Q: What does r2SCAN+U give for cubic NdCu3Fe4O12 (neodymium copper iron oxide) in Im-3, no. 204 (remark: 4f moments left out)?
A: The maximum local magnetic moment is 3.91 μ_B, the magnetization is 0.00 T and the magnetic energy difference ΔE = E_other − EFM (lowest-energy other order) is -192 meV per magnetic atom.

Task: estimate the DFT-r2SCAN result for tetragonal CaCuGeLiSe4(101) in I-4, no. 82.
Answer: E_surf 0.36 J/m²

Q: What does DFT-r2SCAN give for hexagonal Sc7Si3 (scandium silicide) in P63mc, no. 186?
A: The maximum local magnetic moment is 0.14 μ_B, the magnetization is 0.05 T, the abs(P(EF)) is 26 % and the magnetic energy difference ΔE = E_other − EFM (lowest-energy other order) is 5 meV per magnetic atom.

Q: What does r2SCAN, by a search for non-collinear orders give for cubic Fe3IrO6 (iron iridium oxide) in Ia-3, no. 206?
A: The net moment μ_net with unconstrained spin directions is 0.00 μB per formula unit.

Q: What does r2SCAN+rVV10 give for Cu3Ge2Sb5 in I-4m2?
A: The volume is 25.6 Å3/atom.

Task: estimate the r2SCAN+U result for monoclinic As2O9V3 in P21, no. 4.
Answer: B0 48 GPa

Task: estimate the DFT-r2SCAN result for MnScN2 in P-4b2.
Answer: density 5.07 g cm⁻³, E_coh per atom 5.58 eV/atom and DOS at EF 0.058 per eV per atom

Q: What does DFT-r2SCAN give for monoclinic Ag3PdGaO4 (silver palladium gallium oxide) in P21/m, no. 11?
A: The formation energy per atom is -0.81 eV/atom.

Task: estimate the r2SCAN+rVV10 result for triclinic PrZrCl7 (praseodymium zirconium chloride) in P-1, no. 2 (remark: 4f levels left out).
Answer: calculated E_gap 4.02 eV

Q: What does DFT-r2SCAN give for orthorhombic LiTiO2 (lithium titanium oxide) in Pmc21, no. 26?
A: The B0 is 134 GPa.

Q: What does DFT-r2SCAN give for tetragonal intermetallic LiTmTa5 in P4/nmm, no. 129 (remark: 4f moments left out; the magnetic order is undecided)?
A: The maximum local magnetic moment is 0.26 μ_B, the magnetization is 0.00 T, the abs(P(EF)) is 0.00 % and the magnetic energy difference ΔE = E_other − EFM (lowest-energy other order) is -2 meV per magnetic atom.

Task: estimate the r2SCANh result for tetragonal VTcO4 (vanadium technetium oxide) in I41md, no. 109.
Answer: magnetization M 0.00 μB/atom

Q: What does DFT-r2SCAN give for VRhGa2 in P4/mmm?
A: The formation energy per atom is -0.45 eV/atom.

Task: estimate the DFT-r2SCAN result for tetragonal intermetallic FePd2Pt in P4/mmm, no. 123.
Answer: volume 14.5 Å3/atom

Task: estimate the DFT-r2SCAN result for Fe5SiB2 in I4/mcm.
Answer: magnetic polarization (J = μ_0M) from r2SCAN 1.67 T, μ0H_a (r2SCAN, self-consistent) -0.7 T, upper bound on (BH)_max from self-consistent r2SCAN 0 kJ/m³ and dimensionless magnetic hardness calculated self-consistently with r²SCAN 0.00

Task: estimate the DFT-PBEsol result for tetragonal intermetallic CrRu4Ga3(001) in I4/mmm, no. 139.
Answer: workfunction 4.37 eV